{"compound": "La2CuO4", "space_group": "Cmce", "system": "transition: Néel", "method": "r2SCAN linear response", "linear-response Curie–Weiss temperature ΘCW [K]": -222, "width of the magnon spectrum calculated by linear response [meV]": 495, "linear-response magnon speed [km/s]": 167.5}
{"compound": "Sr2VSiO6", "space_group": "Fm-3m", "system": "no spin", "method": "DFT-r2SCAN", "enthalpy of formation [eV per atom]": -2.99}
{"compound": "TlAlTe2", "space_group": "C2", "system": "nonmagnetic calculation", "method": "DFT-r2SCAN", "enthalpy of formation [eV per atom]": -0.50}
{"compound": "NdPtSb", "space_group": "P6_3mc", "method": "DFT-r2SCAN", "atomic volume [Å³/atom]": 24.4}
{"compound": "Lu2Mn3Fe", "space_group": "Ama2", "method": "DFT-r2SCAN", "atomic volume [Å³/atom]": 17.8}
{"compound": "Rb2MgSnO4", "space_group": "Pnnm", "method": "r2SCAN+rVV10", "atomic volume [Å³/atom]": 14.2}
{"compound": "EuCo2Ge2", "space_group": "I4/mmm", "method": "DFT-r2SCAN", "ρ_calc [g/cm3]": 8.37, "ΔE vs. competing phases [meV/atom]": -32, "cohesive energy of the solid [eV per atom]": 4.31, "total density of states (TDOS) at EF [per eV per atom]": 0.62}
{"compound": "Pa2N2Po", "space_group": "I4/mmm", "method": "DFT-r2SCAN", "theoretical VBM–CBM gap [eV]": 0.00}
{"compound": "CaNi2Ge2", "space_group": "I4/mmm", "method": "DFT-r2SCAN", "modulus of elasticity in shear [GPa]": 45, "modulus of elasticity [GPa]": 117}
{"compound": "ScNbN2", "space_group": "P6_3/mmc", "method": "DFT-PBE", "atomic volume [Å³/atom]": 10.9}
{"compound": "Li2BeTeBr2", "space_group": "R3m", "method": "diffusion Monte Carlo on cohesion (with LDA's fixed nodes, against r2SCAN)", "diffusion Monte Carlo correction to the cohesive energy [eV per atom]": 0.04}
{"compound": "Ba3SiO4I2", "space_group": "C2/c", "method": "DFT-PBE", "atomic volume [Å³/atom]": 27.0}
{"compound": "CeIrSn", "space_group": "P-62m", "method": "DFT-r2SCAN", "ρ_calc [g/cm3]": 11.41, "ΔE vs. competing phases [meV/atom]": -110, "cohesive energy of the solid [eV per atom]": 5.69, "total density of states (TDOS) at EF [per eV per atom]": 0.80}
{"compound": "Li5In2Al3S10", "space_group": "C222", "method": "r2SCAN+rVV10", "net spin moment [μ_B/atom]": 0.00}
{"compound": "Rb2CrF6", "space_group": "P-3m1", "method": "a search for the first decomposition (r2SCAN+rVV10), in part estimated by learned potentials", "decomposition energy per F2 released [eV per molecule]": 4.37, "mass loss as F2 in the first decomposition step [%]": 5.6}
{"compound": "CrReF6", "space_group": "I4/mmm", "method": "r2SCAN+U", "enthalpy of formation [eV per atom]": -2.45}